r2SCAN shifted to the HSE06 gap run on Hg2VO3(AsO4) [Cm] finished: n(0) = 2.07, high-frequency relative permittivity = 4.27, n(589 nm) = 2.14, optical birefringence (λ → ∞) = 0.141, birefringence Δn at 589 nm = 0.165, Abbe value = 18
r2SCAN+rVV10 shifted to the HSE06 gap run on LiCePo2 [R-3m] finished: n(0) = 2.91, high-frequency relative permittivity = 8.47, n(589 nm) = 3.57, optical birefringence (λ → ∞) = 0.104, birefringence Δn at 589 nm = 0.219, photon energy at which the direct absorption coefficient reaches 1 μm⁻¹ = 1.99 eV